formula	case	functional	remark	result
InGaZnO4 (amorphous, quench rate = 270 K/ps)	O atom (bonded to 2 In and 1 Ga at 1.83 to 2.12 Å), no defects, quench #2	r2SCAN with semicore states	such values missed their lab check; a learned potential made the glass	quadrupole coupling C_Q of ¹⁷O 4.68 MHz
interstitial H near the interface of amorphous Al2O3 on amorphous In3GaZn2O8	0.5 Å into the amorphous In3GaZn2O8 from interface 1, bonded to 1 O at charge +1, bonded to 1 In + 1 Zn at charge -1	HSE06	one site in one model; one charge is only metastable; its depth differs with its charge; this method missed its lab check; includes rebonding	mass-weighted displacement ΔQ between the charge states (+1/-1) 11.2 amu^½ Å
amorphous In-Ga-Zn-O (In:Ga:Zn = 2:2:1)	O atom (bonded to 2 In and 1 Ga; 3.99 Å from the defect) at interstitial H (charge +1; as a hydroxyl; nearest metals Zn at 2.3 Å, In at 2.5 Å, Zn at 2.6 Å, In at 2.6 Å and In at 2.8 Å)	LAK on r2SCAN geometries	such values missed their lab check; a learned potential made the glass	quadrupole coupling C_Q of ¹⁷O 4.65 MHz
SiO2 on Si(001)	O atom (bonded to 2 Si at 1.62 to 1.63 Å with an angle of 128°; 2.9 Å from the defect's centre; 2.1 Å into the amorphous SiO2 from the interface) at an O dangling bond (backed by one Si) with F in place of the O (charge 0; 3.9 Å into the amorphous SiO2 from the interface) in a stack	HSE06 ΔSCF	atoms' shifts narrowly missed their lab check; one small model of the interface	core-level O 1s binding-energy shift (relative to the same atom without the defect) -0.27 eV